When tetragonal magnesium zinc mercury sulfide (Mg2ZnHgS4) (P-42m) is calculated with HLE16, the mean electronic dielectric constant ε_∞ is 4.200 and the direction-averaged n(0) is 2.049. We ran DFT-PBEsol on tetragonal magnesium cadmium mercury selenide (Mg2CdHgSe4) (I-42m) (remark: doubtful) and found that its mean electronic dielectric constant ε_∞ is 6.848 and its direction-averaged n(0) is 2.617. We ran DFT-PBEsol on monoclinic K2GeSeTe (P2_1/m) (remark: doubtful) and found that its mean electronic dielectric constant ε_∞ is 6.766 and its direction-averaged n(0) is 2.601. We ran DFT-PBEsol on monoclinic CsRb2Bi3Te2SSe3 (Cm) (remark: doubtful) and found that its mean electronic dielectric constant ε_∞ is 9.861 and its direction-averaged n(0) is 3.140. We ran DFT-r2SCAN on tetragonal copper gold arsenide (CuAu5As2) (I4/mmm) (remark: doubtful) and found that its mean electronic dielectric constant ε_∞ is 12.85 and its direction-averaged n(0) is 3.584. When orthorhombic BeZn3SeTe3 (Pmm2) is calculated with DFT-r2SCAN, the mean electronic dielectric constant ε_∞ is 7.327 and the direction-averaged n(0) is 2.707. When hexagonal magnesium mercury oxide (MgHgO2) (P6_3/mmc) is calculated with DFT-PBEsol, the mean electronic dielectric constant ε_∞ is 5.397, the κ_l,avg (300 K) is 20.34 W/(m K), the phonon thermal conductivity κ_ph in the plane normal to c at 300 K is 17.71 W/(m K), the c-axis lattice thermal conductivity at 300 K is 25.58 W/(m K), the Tr(κ_L)/3 at 300 K with zero isotopic mass variance is 20.83 W/(m K) and the direction-averaged n(0) is 2.323. We ran SOGGA11 on monoclinic calcium dioxide (CaO2) (C2/c) (+3% strain along [010], no Poisson relaxation) and found that its mean electronic dielectric constant ε_∞ is 3.195 and its direction-averaged n(0) is 1.787. Measurements on unstrained CaO2 (tetragonal, I4/mmm) find a refractive index of 1.895 (at 589 nm). When trigonal BaCu2GeS4 (P3_121) (pressurized to 3 GPa) is calculated with DFT-PBEsol (remark: doubtful), the mean electronic dielectric constant ε_∞ is 8.361 and the direction-averaged n(0) is 2.892. When monoclinic NaLi3Cl2I2 (C2) is calculated with DFT-r2SCAN, the mean electronic dielectric constant ε_∞ is 2.704 and the direction-averaged n(0) is 1.644. We ran GAM on monoclinic cesium scandium telluride (CsScTe2) (C2/c) and found that its mean electronic dielectric constant ε_∞ is 4.674 and its direction-averaged n(0) is 2.162. When Ti2Pt2AlSb (I-42d) is calculated with DFT-PBEsol (remark: doubtful), the mean electronic dielectric constant ε_∞ is 20.24, the κ_l,avg (300 K) is 15.36 W/(m K), the phonon thermal conductivity κ_ph in the plane normal to c at 300 K is 15.73 W/(m K), the c-axis lattice thermal conductivity at 300 K is 14.62 W/(m K), the Tr(κ_L)/3 at 300 K with zero isotopic mass variance is 15.51 W/(m K) and the direction-averaged n(0) is 4.499. When Ti2N2O (Cmc21) is calculated with r2SCAN+D3(BJ), the mean electronic dielectric constant ε_∞ is 5.517 and the direction-averaged n(0) is 2.349. We ran DFT-PBEsol on orthorhombic LaSeCl (Pnma) (remark: doubtful) and found that its mean electronic dielectric constant ε_∞ is 7.273 and its direction-averaged n(0) is 2.697. When triclinic CdAl2Se3Te (P1) is calculated with DFT-r2SCAN, the mean electronic dielectric constant ε_∞ is 5.917 and the direction-averaged n(0) is 2.432. We ran DFT (LDA) on tetragonal Cs2Na2OI2 (I4/mmm) and found that its mean electronic dielectric constant ε_∞ is 3.467, its direction-averaged n(0) is 1.862 and its birefringence n_∥ − n_⊥ relative to the optic axis is 0.099.